DFT results

HSE06 predicts that hexagonal-diamond Ge [P63/mmc] (+0.75% biaxial strain in the (0001) plane) has a calculated minimum direct band gap of 0.240 eV. PBE gives TaVN$_2$ [Pmm2, no. 25] (uniaxial [100] strain of -2%) an a-axis length of 2.733 angstrom, a unit-cell parameter b of 2.878 angstrom, a cell length c of 4.941 angstrom, a volumetric mass density of 11.10 g/cc, a mean nearest-neighbour distance of 2.130 angstrom and a minimum distance from N to its nearest neighbors of 2.114 angstrom. PET-OMAD-S (machine-learned potential) gives Li$_2$CdZnP$_2$ [R3m, no. 160] (+1% (0001) biaxial strain) a volume per atom of 17.0 Å³ per atom. WC predicts that Fe2SSe [C222] has a mean density of states in a window of roughly ±0.4 eV centred on E$_F$ of 1.221 states/eV per atom and a largest local spin magnetic moment μ$_{spin}$ of 2.560 μ_B. PBE predicts that TaRhCo2 [P4/mmm] has a volume per atom of 13.0 Å³ per atom. MACE-MPA-0 (machine-learned potential) predicts that Nb$_2$C [Pnma, no. 62] (uniaxial [010] strain of +0.8%) has a volume per atom of 14.0 Å³ per atom. HSE06@PBE predicts that ordered Cd$_{0.5}$Zn$_{0.5}$Te [R3m, no. 160] ((0001)-plane biaxial strain: +2%, cell clamped out of plane) has a calculated minimum direct band gap of 1.226 eV. PBE predicts that Na2Li2Se3S [P3m1] has a formation energy per atom of -0.82 eV/atom. MACE-MPA-0 (machine-learned potential) gives Fe$_5$Ni [P$\bar{3}$m1, no. 164] a volume per atom of 11.8 Å³ per atom. HSE06@PBE gives a 2D sheet of ordered Hf$_{0.5}$Zr$_{0.5}$O$_2$ (ΔL/L$_0$ = +2% along the in-plane direction orthogonal to a shortest lattice vector, other dimensions clamped) an electron affinity χ of 2.51 eV. r2SCAN predicts that La$_2$ScAlO$_6$ [I4/m, no. 87] (+1.6% (001) biaxial strain) has a volume per atom of 12.3 Å³ per atom. PBE predicts that Sc$_2$InAlO$_6$ [R3, no. 146] has a volumetric mass density of 4.821 g/cc, a mean nearest-neighbour distance of 2.000 angstrom, an a-axis length of 5.289 angstrom, a cell length c of 13.98 angstrom and an avg. NN distance at the In site (6 neighbors) of 2.207 angstrom. r2SCAN predicts that Hf$_2$ZrSe$_4$Te$_2$ [P3m1, no. 156] (-1% (0001) biaxial strain) has a mean density of states in a window of roughly ±0.2 eV centred on E$_F$ of 0.176 states/eV per atom. PBEsol gives Al$_2$Mo [P$\bar{3}$m1, no. 164] (remark: without LO-TO splitting) a highest optical phonon frequency at Γ of 407 cm-1. PBE+D3(BJ) gives TiSnS$_4$ [P2/m, no. 10] a mean density of states in a window of roughly ±0.2 eV centred on E$_F$ of 0.162 states/eV per atom. PBE predicts that PbSrHfSnO6 [Pmmm] (at 6 GPa) (remark: doubtful) has a conduction-band effective mass of 0.51 m_0.